DFT results

DFT (r2SCAN) gives a neutral P interstitial in B4PAsSb2 [Pmm2] (64-atom cell) a largest host-atom relaxation distance of 1.024 Å.
DFT (r2SCAN) gives a neutral Pb interstitial in NaAuPbTe2 [P-1] (30-atom cell) a largest host-atom relaxation distance of 2.243 Å.
DFT (r2SCAN) gives neutral interstitial H (H$_{\mathrm{i}}$) in GeSi$_{4}$C$_{2}$ [Cm, monoclinic] (42-atom cell) a largest host-atom relaxation distance of 0.146 Å.
DFT (r2SCAN) predicts that the neutral Tl self-interstitial (Tl$_{\mathrm{i}}$) in BiTlNaCs [R3m, rhombohedral] (32-atom cell) has a largest host-atom relaxation distance of 0.440 Å.
hybrid DFT (HSE06) gives a neutral O monovacancy (VO) in CdBaOSe [P6$_{3}$mc, hexagonal] (32-atom cell) a largest host-atom relaxation distance of 0.474 Å.
hybrid DFT (HSE06) gives a neutral O interstitial in CdGa4O7 [C2/c] (24-atom cell) a largest host-atom relaxation distance of 0.642 Å.
DFT (r2SCAN) predicts that neutral interstitial Li (Li$_{\mathrm{i}}$) in Zn$_{2}$Cd$_{2}$MgO$_{5}$ [I$\bar{4}$m2, tetragonal] (50-atom cell) has a largest host-atom relaxation distance of 0.217 Å.
DFT (r2SCAN) predicts that a neutral Ga vacancy (next to 1 Ga and 1 Pd) in Sr3PdGa3 [P-1] (28-atom cell) has a largest host-atom relaxation distance of 0.468 Å.
DFT (r2SCAN) gives a neutral Ti monovacancy (VTi) in AlRh$_{2}$Ti [I4/mmm, tetragonal] (32-atom cell) a largest host-atom relaxation distance of 0.097 Å.
DFT (r2SCAN) gives a neutral B interstitial in MgRh3B [Pm-3m] (35-atom cell) a largest host-atom relaxation distance of 0.314 Å.
DFT (PBEsol) gives neutral interstitial He (He$_{\mathrm{i}}$) in NiAg$_{6}$F$_{8}$ [R$\bar{3}$, rhombohedral] (30-atom cell) a largest host-atom relaxation distance of 0.281 Å.
DFT (r2SCAN) predicts that a neutral H interstitial in PtNiCuAl [Pmmm] (32-atom cell) has a largest host-atom relaxation distance of 0.060 Å.
DFT (PBEsol) predicts that a neutral La interstitial in La9ScSn2 [P4/mmm] (24-atom cell) (remark: doubtful: the result may have an error that comes from the set-up or the analysis) has a largest host-atom relaxation distance of 2.172 Å.
DFT (r2SCAN) predicts that neutral interstitial O (O$_{\mathrm{i}}$) in BiCu$_{4}$P$_{10}$ [R3m, rhombohedral] (30-atom cell) has a largest host-atom relaxation distance of 0.855 Å.
DFT (r2SCAN) predicts that the neutral Zr self-interstitial (Zr$_{\mathrm{i}}$) in GaZr$_{3}$C$_{2}$ [P6$_{3}$/mmc, hexagonal] (36-atom cell) has a largest host-atom relaxation distance of 1.914 Å.
DFT (r2SCAN) predicts that a neutral P interstitial in Ga3AlP4 [P-1] (32-atom cell) has a largest host-atom relaxation distance of 0.555 Å.
DFT (r2SCAN) gives the neutral Sr self-interstitial (Sr$_{\mathrm{i}}$) in ZnIrSr$_{2}$ [R3m, rhombohedral] (28-atom cell) a largest host-atom relaxation distance of 0.686 Å.
DFT (r2SCAN) predicts that neutral interstitial O (O$_{\mathrm{i}}$) in CuBaAs [P2$_{1}$3, cubic] (24-atom cell) has a largest host-atom relaxation distance of 0.222 Å.
DFT (r2SCAN) predicts that neutral interstitial B (B$_{\mathrm{i}}$) in AlNiCoRu [I$\bar{4}$m2, tetragonal] (32-atom cell) has a largest host-atom relaxation distance of 0.172 Å.
DFT (r2SCAN) gives a neutral P antisite on the In site (PIn) (next to 2 N) in In$_{4}$NPAs$_{2}$ [Pmm2, orthorhombic] (32-atom cell) a largest host-atom relaxation distance of 0.501 Å.
DFT (r2SCAN) predicts that a neutral C interstitial in Hf3NbAl2C2 [P3m1] (32-atom cell) has a largest host-atom relaxation distance of 0.098 Å.
DFT (r2SCAN) gives neutral interstitial B (B$_{\mathrm{i}}$) in CuTaGe$_{2}$ [P4/nmm, tetragonal] (32-atom cell) a largest host-atom relaxation distance of 0.273 Å.
DFT (r2SCAN) predicts that neutral interstitial C (C$_{\mathrm{i}}$) in NiZr$_{4}$Ge [I422, tetragonal] (24-atom cell) has a largest host-atom relaxation distance of 0.417 Å.
DFT (r2SCAN) predicts that a neutral Cd interstitial in MgCd2Se3 [Cm] (24-atom cell) has a largest host-atom relaxation distance of 0.431 Å.